Calculated properties

We ran LC-ωPBE-D3(BJ)/SMD//B3LYP-D4 on the cleavage of the Ge–Si bond by aqueous OH⁻ in the Ge(SiH3)(OH)2-SiH3 cluster model of SiGe (microsolvated by 2 extra waters, 1 mol/L etchant, associative route) (remark: this method missed its lab check; ωB97M-V's barriers for Ge and SiGe are far above those from measured etch rates) and found that its overall free-energy barrier ΔG‡ (25 °C, largest climb from the reactants or any earlier minimum) is 74.8 kJ/mol and its per-bond log10 TST rate (rate in s⁻¹) for 1 M etchant at T = 25 °C is -0.3.
We ran LC-ωPBE-D3(BJ)/SMD//B3LYP-D4 on the oxidation of the Si–Ge bond in the SiGe cluster model Si(GeH3)(SiH3)(OH)-GeH3 by HO2⁻ in water (stepwise oxidation mechanism, 3 additional explicit waters, etchant concentration 1 mol/L) (remark: this method missed its lab check; ωB97M-V's barriers for Ge and SiGe are far above those from measured etch rates) and found that its overall free-energy barrier ΔG‡ (25 °C, largest climb from the reactants or any earlier minimum) is 57.3 kJ/mol and its per-bond log10 TST rate (rate in s⁻¹) for 1 M etchant at T = 25 °C is 2.7.
We ran ωB97M-V/C-PCM//B3LYP-D4 on the solution-phase (aqueous) cleavage of Si-O in Si(OH)3-OH by the OH⁻ ion (microsolvated by 4 extra waters, 1 mol/L etchant, associative route) (remark: this method missed its lab check) and found that its overall free-energy barrier ΔG‡ (25 °C, largest climb from the reactants or any earlier minimum) is 49.5 kJ/mol and its per-bond log10 TST rate (rate in s⁻¹) for 1 M etchant at T = 25 °C is 4.1.
We ran LC-ωPBE-D3(BJ)/SMD//B3LYP-D4 on Ge-H bond oxidation by CH3CO3H with HF in aqueous solution, GeH2(SiH3)-H cluster model of SiGe (1 mol dm⁻³ preassociated etchant, 3 further water molecules treated explicitly, oxidation in one elementary step) (remark: this method missed its lab check; B3LYP-D4 and ωB97M-V disagree, so the saddle may be misplaced; ωB97M-V's barriers for Ge and SiGe are far above those from measured etch rates) and found that its overall free-energy barrier ΔG‡ (25 °C, largest climb from the reactants or any earlier minimum) is 148.2 kJ/mol and its log10 k (Eyring, per bond, k in s⁻¹, 25 °C, 1 M preassociated etchant) is -13.2.
We ran ωB97M-V/SMD//B3LYP-D4 on the aqueous cleavage of the Ge-Ge bond of GeH-Ge at a corner of a ten-atom cage cut from germanium and capped with H, as on a (111) face (a cluster model of germanium) by F⁻ (1 M etchant, 3 more waters treated explicitly, direct channel with no intermediate adduct, distinct from the lowest-lying path found) (remark: this method missed its lab check; rough, as a constrained structure stands in for a saddle; ωB97M-V's barriers for Ge and SiGe are far above those from measured etch rates) and found that its overall free-energy barrier ΔG‡ (25 °C, largest climb from the reactants or any earlier minimum) is 164.5 kJ/mol.
When H3PO4 attack on the Si-O bond of the SiF3-OAl(OH)3⁻ cluster, a model of Al silicate, in water (microsolvated by 3 extra waters, 1 mol/L etchant, associative route) is calculated with r²SCAN-D4/SMD//B3LYP-D4 (remark: this method missed its lab check; the metal has fewer neighbors than in many solids, so may react far more easily than its film; the metal may hold too few waters; forms with a further bridge, which can be much lower, were left out), the overall free-energy barrier ΔG‡ (25 °C, largest climb from the reactants or any earlier minimum) is 44.3 kJ/mol and the per-bond log10 TST rate (rate in s⁻¹) for 1 M etchant at T = 25 °C is 5.0.
We ran DLPNO-CCSD(T)/CBS//B3LYP-D4 plus ωB97M-V/SMD solvation on the aqueous oxidation of the Si-Si bond of Si(NH2)3-SiH3 (a cluster model of silicon-rich nitride) by H2O2 (stepwise oxidation mechanism, 3 additional explicit waters, etchant concentration 1 mol/L) (remark: this method missed its lab check) and found that its overall free-energy barrier ΔG‡ (25 °C, largest climb from the reactants or any earlier minimum) is 56.1 kJ/mol and its per-bond log10 TST rate (rate in s⁻¹) for 1 M etchant at T = 25 °C is 3.0.
When HF-induced Ti–N bond rupture in the oxidized titanium nitride surface model Ti(OH)3-NHTi(OH)3 under aqueous conditions (microsolvated by 3 extra waters, 1 mol/L etchant, metal binds the entering ligand first) is calculated with r²SCAN-D4/SMD//B3LYP-D4 (remark: this method missed its lab check; rough, as its top isn't a saddle; the metal has fewer neighbors than in many solids, so may react far more easily than its film; the metal may hold too few waters; ωB97M-V's barriers on metals are below measured ones; forms with a further bridge, which can be much lower, were left out), the overall free-energy barrier ΔG‡ (25 °C, largest climb from the reactants or any earlier minimum) is 22.6 kJ/mol and the per-bond log10 TST rate (rate in s⁻¹) for 1 M etchant at T = 25 °C is 8.8.
When the aqueous cleavage of the Si-Si bond of SiH2(OH)-SiH3 (a cluster model of silicon) by acid hydrolysis with H3O⁺ (3 further explicit waters, etchant at 1 mol/L, an alternative to the lowest path found, associative path) is calculated with ωB97M-V/SMD//B3LYP-D4 (remark: this method missed its lab check; probably too high, as the hydronium must stay beside the bond), the overall free-energy barrier ΔG‡ (25 °C, largest climb from the reactants or any earlier minimum) is 156.2 kJ/mol.
When the aqueous cleavage of the Si-Si bond of SiH2-Si on an edge of a ten-atom cage cut from silicon and capped with H, as on a (100) face (a cluster model of silicon) by F⁻ with NH4⁺ (3 further explicit waters, etchant at 1 mol/L, its parts already together, associative path) is calculated with r²SCAN-D4/SMD//B3LYP-D4 (remark: this method missed its lab check), the overall free-energy barrier ΔG‡ (25 °C, largest climb from the reactants or any earlier minimum) is 99.2 kJ/mol and the log10 k (Eyring, per bond, k in s⁻¹, 25 °C, 1 M preassociated etchant) is -4.6.
When the aqueous-phase attack of the OH⁻ ion that cleaves the Si–N bond of Si(OH)3-NHSi(NH2)3 (a cluster representing silicon nitride) (plus 3 explicit H2O, etchant conc. 1 M, proceeding associatively on a path other than the lowest found) is calculated with ωB97M-V/C-PCM//B3LYP-D4 (remark: this method missed its lab check; ωB97M-V's Si-N barriers are far below those from measured etch rates), the overall free-energy barrier ΔG‡ (25 °C, largest climb from the reactants or any earlier minimum) is 59.0 kJ/mol.
We ran LC-ωPBE-D3(BJ)/SMD//B3LYP-D4 on the aqueous cleavage of the Si-P bond of Si(OH)3-PH2 (a cluster model of phosphorus-doped silicon) by HF (1 M etchant, 3 more waters treated explicitly, direct channel with no intermediate adduct, distinct from the lowest-lying path found) (remark: this method missed its lab check) and found that its overall free-energy barrier ΔG‡ (25 °C, largest climb from the reactants or any earlier minimum) is 65.6 kJ/mol.
When the cleavage of the Si–N bond of the silicon nitride cluster model Si(NH2)3-NH2 by HF in aqueous solution (with 1 more explicit water and 1 M etchant, adduct-forming associative path) is calculated with LC-ωPBE-D3(BJ)/SMD//B3LYP-D4 (remark: this method missed its lab check; ωB97M-V's Si-N barriers are far below those from measured etch rates), the overall free-energy barrier ΔG‡ (25 °C, largest climb from the reactants or any earlier minimum) is 21.5 kJ/mol and the per-bond log10 TST rate (rate in s⁻¹) for 1 M etchant at T = 25 °C is 9.0.
We ran LC-ωPBE-D3(BJ)/SMD//B3LYP-D4 on the aqueous cleavage of the Ge-Ge bond of Ge(GeH3)(OH)2-GeH3 (a cluster model of germanium) by F⁻ (6 further explicit waters, etchant at 1 mol/L, an alternative to the lowest path found, direct path with no adduct) (remark: this method missed its lab check; ωB97M-V's barriers for Ge and SiGe are far above those from measured etch rates) and found that its overall free-energy barrier ΔG‡ (25 °C, largest climb from the reactants or any earlier minimum) is 126.6 kJ/mol.
We ran ωB97M-V/SMD//B3LYP-D4 on Ge-O bond breaking by H3PO4(aq) in GeO2 modeled as a Ge(OH)3-OGe(OH)3 cluster (no additional explicit waters, 1 M etchant, associative pathway) (remark: this method missed its lab check) and found that its overall free-energy barrier ΔG‡ (25 °C, largest climb from the reactants or any earlier minimum) is 34.3 kJ/mol, its per-bond log10 TST rate (rate in s⁻¹) for 1 M etchant at T = 25 °C is 6.8 and its log10 k_Eyring (second order, per bond, k in L mol⁻¹ s⁻¹, dilute limit, 25 °C) is 8.3.
We ran PBE0-D3(BJ)/SMD//B3LYP-D4 on hydrolysis of the Al–N bond in the AlN cluster model Al(OH)F(H2O)-NHAl(OH)2(H2O) by H2O in aqueous solution (extra explicit H2O: 3, medium: pure water, reaction: hydrolysis) (remark: this method missed its lab check; the metal has fewer neighbors than in many solids, so may react far more easily than its film; the metal may hold too few waters; ωB97M-V's barriers on metals are below measured ones; forms with a further bridge, which can be much lower, were left out) and found that its overall free-energy barrier ΔG‡ (25 °C, largest climb from the reactants or any earlier minimum) is 48.3 kJ/mol and its log10 of the Eyring rate constant per bond (s⁻¹) in pure water at 25 °C is 4.3.
When the aqueous cleavage of the Ge-O bond of Ge(GeH3)2(OH)-OGeH3 (a cluster model of germanium's native oxide) by HF with H3O⁺ (microsolvated by 3 additional H2O, c(preassociated etchant) = 1 mol/L, competing associative path, not the lowest path found) is calculated with PBE0-D3(BJ)/SMD//B3LYP-D4 (remark: this method missed its lab check), the overall free-energy barrier ΔG‡ (25 °C, largest climb from the reactants or any earlier minimum) is 21.3 kJ/mol.
When the aqueous cleavage of the Si-O bond of Si(OH)F2-OSi(OH)3 (a cluster model of SiO2) by two HF (3 further explicit waters, etchant at 1 mol/L, its parts already together, associative path) is calculated with r²SCAN-D4/SMD//B3LYP-D4 (remark: this method missed its lab check), the overall free-energy barrier ΔG‡ (25 °C, largest climb from the reactants or any earlier minimum) is 26.0 kJ/mol and the log10 k (Eyring, per bond, k in s⁻¹, 25 °C, 1 M preassociated etchant) is 8.2.
We ran ωB97M-V/SMD//B3LYP-D4 on the reaction of H3O⁺(aq) with the InP model cluster In(OH)2(H2O)-PH2 that hydrolyzes the In–P bond (microsolvated by 2 additional H2O, c(etchant) = 1 mol/L, bond hydrolysis) (remark: this method missed its lab check; the metal has fewer neighbors than in many solids, so may react far more easily than its film; the metal may hold too few waters; ωB97M-V's barriers on metals are below measured ones) and found that its overall free-energy barrier ΔG‡ (25 °C, largest climb from the reactants or any earlier minimum) is 91.1 kJ/mol and its per-bond log10 TST rate (rate in s⁻¹) for 1 M etchant at T = 25 °C is -3.2.
We ran ωB97M-V/C-PCM//B3LYP-D4 on Si-H cleavage in SiH(NH2)2-H + HF2⁻ (aq) (model cluster of hydrogen-rich nitride or polysilazane) (microsolvated by 3 extra waters, 1 mol/L etchant, associative route) (remark: this method missed its lab check; probably overstates the barrier, as another protonated group would leave first) and found that its overall free-energy barrier ΔG‡ (25 °C, largest climb from the reactants or any earlier minimum) is 89.7 kJ/mol and its per-bond log10 TST rate (rate in s⁻¹) for 1 M etchant at T = 25 °C is -2.9.
When scission of the boron–oxygen bond of BF2-OSi(OH)3, a cluster model of borosilicate glass, by HF plus HCl in water (microsolvated by 3 additional H2O, c(preassociated etchant) = 1 mol/L, competing associative path, not the lowest path found) is calculated with ωB97M-V/SMD//B3LYP-D4 (remark: this method missed its lab check; rough, as a constrained structure stands in for a saddle), the overall free-energy barrier ΔG‡ (25 °C, largest climb from the reactants or any earlier minimum) is 70.6 kJ/mol.
We ran ωB97M-V/C-PCM//B3LYP-D4 on Zr-O cleavage by aqueous acetic acid in a Zr(OH)3-OZr(OH)3 cluster representing ZrO2 (microsolvated by 3 extra waters, 1 mol/L etchant, metal binds the entering ligand first) (remark: this method missed its lab check; the metal has fewer neighbors than in many solids, so may react far more easily than its film; the metal may hold too few waters; ωB97M-V's barriers on metals are below measured ones; forms with a further bridge, which can be much lower, were left out) and found that its overall free-energy barrier ΔG‡ (25 °C, largest climb from the reactants or any earlier minimum) is 59.4 kJ/mol and its per-bond log10 TST rate (rate in s⁻¹) for 1 M etchant at T = 25 °C is 2.4.
When the aqueous cleavage of the Si-O bond of Si(OSiH3)F2-OSiH3 (a cluster model of SiO2) by H3PO4 (1 further explicit water, etchant at 1 mol/L, associative path) is calculated with LC-ωPBE-D3(BJ)/SMD//B3LYP-D4 (remark: this method missed its lab check), the overall free-energy barrier ΔG‡ (25 °C, largest climb from the reactants or any earlier minimum) is 49.1 kJ/mol and the per-bond log10 TST rate (rate in s⁻¹) for 1 M etchant at T = 25 °C is 4.2.
We ran ωB97M-V/C-PCM//B3LYP-D4 on In-As bond breaking by HF(aq) in InAs modeled as an In(OH)2(H2O)-AsH2 cluster (1 explicit waters added, 1 mol/L etchant, incoming group attaches to the metal first) (remark: this method missed its lab check; the metal has fewer neighbors than in many solids, so may react far more easily than its film; the metal may hold too few waters; ωB97M-V's barriers on metals are below measured ones) and found that its overall free-energy barrier ΔG‡ (25 °C, largest climb from the reactants or any earlier minimum) is 115.0 kJ/mol and its per-bond log10 TST rate (rate in s⁻¹) for 1 M etchant at T = 25 °C is -7.4.